Computed values

Calculations on La2Ni3PdGa4 in P-4m2 with r²SCAN yield a Pd quadrupolar coupling constant C$_Q$ (absolute value) of 145 MHz and a highest nuclear quadrupole resonance frequency of palladium of 43.6 MHz.
Calculations on In2USe3 in C2/m with r²SCAN+rVV10 yield a μ_U of 2.07 μ_B.
Calculations on GaPO$_4$ (gallium phosphate) in No. 4 with r²SCAN yield an electron mass 5° off the ab-plane normal of 0.54 m_0, an electron effective mass along [010] of 0.55 m_0 and an electron effective mass in a direction tilted 5 degrees from the a axis of 0.56 m_0.
Calculations on CuC$_6$H$_8$O$_4$·2H$_2$O in No. 2 with r²SCAN+rVV10 yield a m$_e$* (DOS) of 5.1 m_0, a CB effective density of states at 300 K of 2.9e+20 cm⁻³, a CB1–CB2 separation within the CBM spin channel of 3.04 eV, an energy distance to the bottom of the conduction band of opposite spin of 3.08 eV, an effective mass of a hole (m*$_h$) of 2.4 m_0 and a DOS effective mass m*$_{DOS}$ (holes) of 2.4 m_0.
With r²SCAN+rVV10, we obtain for C5H5NO3S in P21/c an electron effective mass in a direction tilted 6 degrees from the a axis of 1.1 m_0 and an electron mass 6° off the ab-plane normal of 3.0 m_0.
Calculations on BaAg4Si2 in Cmmm with r²SCAN yield a density of states at the Fermi energy of 0.40 per eV per atom.
With r²SCAN+rVV10, we obtain for BiCu$_2$Rb$_4$Sb in No. 38 a conduction-band effective mass along a of 0.26 m_0, a m$_e$* along c of 0.27 m_0 and an electron effective mass along [010] of 0.35 m_0.
With r²SCAN, we obtain for Au$_6$BaSn$_8$ in No. 148 an electric field gradient V$_{zz}$ at Ba of -4.67 ×10²¹ V/m², a Ba quadrupolar asymmetry parameter η$_Q$ of 0.00, a Ba quadrupolar coupling constant C$_Q$ (absolute value) of 26.6 MHz and a highest nuclear quadrupole resonance frequency of barium of 13.3 MHz.
With HSE, we obtain for B$_2$In$_2$O$_7$Yb in No. 5 a calculated VBM–CBM gap of 0.00 eV.
With r²SCAN, we obtain for Ba$_4$O$_6$Zr in No. 167 an electron band mass of 5.70 m_0.
Calculations on HfTaTi$_2$ in No. 123 with r²SCAN yield a real relative permittivity (n² − k²) at 633 nm of -3.5 and an imaginary part of the dielectric constant at a wavelength of 633 nm of 12.
Calculations on Th2N2Se in P-3m1 with r²SCAN yield an average Th Bader charge of 2.40 e, an average N Bader charge of -1.76 e and an average Se Bader charge of -1.29 e.
Calculations on AsCa$_2$Pt$_2$ in No. 71 with r²SCAN yield a spectral width of the hyperbolic regime of 0.92 eV and an average interband contribution to Im(ε) in the 800–2500 nm range of 9.6.
With r²SCAN, we obtain for AsIrSc in No. 189 an Im ε$_{inter}$ at ħω = 0.5 eV of 28, an Im ε$_{inter}$ at ħω = 0.75 eV of 38, an Im ε$_{inter}$ at ħω = 1 eV of 21, an Im ε$_{inter}$ at ħω = 1.25 eV of 18, an Im ε$_{inter}$ at ħω = 1.5 eV of 18 and an Im ε$_{inter}$ at ħω = 2 eV of 16.
Calculations on Pd$_8$Sc$_3$Sn$_4$Y in No. 166 with r²SCAN yield an average Y Bader charge of 1.73 e, an average Sc Bader charge of 1.63 e, an average Pd Bader charge of -0.90 e and an average Sn Bader charge of 0.14 e.
Calculations on As$_2$BiS$_3$Sc$_6$ in No. 12 with r²SCAN yield an As quadrupolar coupling constant C$_Q$ (absolute value) of 5.73 MHz and a highest nuclear quadrupole resonance frequency of arsenic of 2.92 MHz.